Calculated properties

Au4AgCu2 intermetallic (Pbam, No. 55) was studied in r2SCAN meta-GGA, where its density of electronic states g(E) within roughly 0.4 eV on either side of the Fermi level equals 0.296 states/eV per atom.
Neutral antisite calcium on the cobalt sublattice (CaCo) in calcium cobalt nickel phosphide (Ca2CoNi3P4) (P-4m2, No. 115) (simulation box of 40 atoms) was studied in HSE06 hybrid DFT (remark: doubtful: the cells may be in different spin or electronic states, so their differences needn't come from the stated change), where its density of electronic states g(E) within roughly 0.4 eV on either side of the Fermi level equals 0.304 states/eV per atom, its degree of spin polarisation around EF equals 0.98 % and its cell spin magnetic moment equals 5.364 μB.
Within rev-vdW-DF2+SOC, Pd7Au (Fm-3m) is found to have a density of electronic states g(E) within roughly 0.4 eV on either side of the Fermi level of 1.582 states/eV per atom.
Within optB88-vdW, silver replacing rhodium (AgRh) in RhAl5 intermetallic (I4/mcm, No. 140) (x_Ag = 25%) is found to have a density of electronic states g(E) within roughly 0.4 eV on either side of the Fermi level of 0.291 states/eV per atom.
Within BLYP, a neutral missing carbon atom (VC) (next to 3 Nb and 3 Ta) in titanium tantalum niobium carbide (TiTa2NbC3) (R3m, No. 160) (simulation box of 28 atoms) is found to have a density of electronic states g(E) within roughly 0.4 eV on either side of the Fermi level of 0.551 states/eV per atom.
SnSi4C2Ge3 (Cm, No. 8) was studied in GGA-PBEsol, where its density of electronic states g(E) within roughly 0.4 eV on either side of the Fermi level equals 0.162 states/eV per atom.
Bromine replacing oxygen (BrO) in tetragonal NiRh2O4 (1 out of 16) was studied in SOGGA, where its density of electronic states g(E) within roughly 0.4 eV on either side of the Fermi level equals 0.558 states/eV per atom, its degree of spin polarisation around EF equals -64.37 %, its cell spin magnetic moment equals 7.002 μB and its highest spin magnetic moment among all atomic sites equals 1.261 μB.
Within GGA-PBEsol, silver replacing magnesium (AgMg) in Mg2ScPd2 intermetallic (P-3m1, No. 164) (1 out of 12) is found to have a density of electronic states g(E) within roughly 0.4 eV on either side of the Fermi level of 0.531 states/eV per atom.
Bi substituting for Rh in VRh3 (Pm-3m) (1 in 24) was studied in r2SCAN meta-GGA (remark: doubtful: the average over energy may be far from the value at the Fermi level itself, and can even change the other way), where its density of electronic states g(E) within roughly 0.4 eV on either side of the Fermi level equals 0.764 states/eV per atom.
NbTa2NiAl8 intermetallic (Fmmm, No. 69) was studied in SOGGA, where its density of electronic states g(E) within roughly 0.4 eV on either side of the Fermi level equals 0.497 states/eV per atom.
As substituting for Se (site 2 of 3) in MgSn4Se5 (C2/m) (1 in 15) was studied in HSE06 hybrid DFT, where its density of electronic states g(E) within roughly 0.4 eV on either side of the Fermi level equals 0.184 states/eV per atom.
Within r²SCAN+SOC, a neutral missing rhodium atom (VRh) (site 2 of 2) in IrRh2Zn intermetallic (I-4m2, No. 119) (simulation box of 32 atoms) is found to have a density of electronic states g(E) within roughly 0.4 eV on either side of the Fermi level of 0.867 states/eV per atom.
Within GGA-PBEsol, a neutral missing tantalum atom (VTa) in potassium zirconium tantalum oxide (K3ZrTa2O9) (P-3m1, No. 164) (simulation box of 30 atoms) is found to have a density of electronic states g(E) within roughly 0.4 eV on either side of the Fermi level of 0.380 states/eV per atom.
Within GGA-PBEsol, Ni substituting for Pt (site 1 of 3) in La2Pt4Al3Si (P-4m2) (1 in 16) is found to have a density of electronic states g(E) within roughly 0.4 eV on either side of the Fermi level of 0.619 states/eV per atom.
Neutral antisite lanthanum on the tantalum sublattice (LaTa) in LaTa2Ir2 intermetallic (I4/mmm, No. 139) (simulation box of 25 atoms) was studied in r2SCAN meta-GGA, where its density of electronic states g(E) within roughly 0.4 eV on either side of the Fermi level equals 0.563 states/eV per atom.
Within GGA-PBEsol, phosphorus replacing sulfur (PS) in palladium sulfide (Pd3S) (Cmcm, No. 63) (x_P = 25%) is found to have a density of electronic states g(E) within roughly 0.4 eV on either side of the Fermi level of 0.594 states/eV per atom.
Zinc replacing magnesium (ZnMg) (site 1 of 5) in Mg12In3Bi intermetallic (P4/mmm, No. 123) (1 out of 24) was studied in HSE06 hybrid DFT (remark: doubtful), where its density of electronic states g(E) within roughly 0.4 eV on either side of the Fermi level equals 0.329 states/eV per atom.
Within r2SCAN meta-GGA, Mg6InAl intermetallic (P4/mmm, No. 123) is found to have a density of electronic states g(E) within roughly 0.4 eV on either side of the Fermi level of 0.395 states/eV per atom.
Within HISS, indium replacing silicon (InSi) (next to 4 Mo, 1 Si and 4 Ti) in titanium molybdenum silicide (Ti2Mo3Si4) (P21/c, No. 14) (1 out of 16) is found to have a density of electronic states g(E) within roughly 0.4 eV on either side of the Fermi level of 0.429 states/eV per atom.
Within r2SCAN meta-GGA, a neutral C vacancy (next to 1 Cr, 3 Hf and 2 Ti) in Hf4TiCrC4 (C2/m) (30-atom cell) is found to have a density of electronic states g(E) within roughly 0.4 eV on either side of the Fermi level of 0.611 states/eV per atom.
Within HSE06 hybrid DFT, oxygen replacing nitrogen (ON) (next to 4 Hf and 2 Zr) in hafnium zirconium titanium nitride (Hf2ZrTiN4) (P4/mmm, No. 123) (1 out of 16) is found to have a density of electronic states g(E) within roughly 0.4 eV on either side of the Fermi level of 0.314 states/eV per atom.
Nitrogen replacing oxygen (NO) in iron gold oxide (Fe3AuO) (Cmcm, No. 63) (1 out of 6) was studied in r2SCAN meta-GGA, where its density of electronic states g(E) within roughly 0.4 eV on either side of the Fermi level equals 0.480 states/eV per atom, its degree of spin polarisation around EF equals -54.67 %, its cell spin magnetic moment equals 57.63 μB and its highest spin magnetic moment among all atomic sites equals 3.229 μB.
Sc4As3Se (Pm-3m, No. 221) was studied in HSE06 hybrid DFT, where its density of electronic states g(E) within roughly 0.4 eV on either side of the Fermi level equals 0.195 states/eV per atom, its VRH shear modulus G equals 63.67 GPa, its polycrystalline Young's modulus (Hill) equals 155.8 GPa, its C11 equals 209.9 GPa, its C12 equals 35.88 GPa and its C44 equals 51.56 GPa.
Within HSE06 hybrid DFT, AlGe13C2 (Cm) (close pair) is found to have a density of electronic states g(E) within roughly 0.4 eV on either side of the Fermi level of 0.104 states/eV per atom.